Within r2SCAN+rVV10, PSbV (space group Pmn2_1) is found to have a largest atomic moment of 1.56 μB, a magnetisation of 0.35 T, a size of the spin polarisation at Fermi level of 68 % and a lead of parallel spins over the best other order of 22 meV per magnetic atom.

Li4MnTe3 (space group P-3m1) was studied in r2SCAN+rVV10, where its largest atomic moment equals 4.37 μB, its magnetisation equals 0.00 T and its lead of parallel spins over the best other order equals -60 meV per magnetic atom.

Within r²SCAN, Fe3H (space group I-4m2) is found to have a largest atomic moment of 2.87 μB, a magnetisation of 2.39 T, a size of the spin polarisation at Fermi level of 18 % and a lead of parallel spins over the best other order of 385 meV per magnetic atom.

IrLi3O3 (space group Immm) was studied in r²SCAN, where its largest atomic moment equals 0.79 μB, its magnetisation equals 0.00 T and its lead of parallel spins over the best other order equals -49.4 meV per magnetic atom.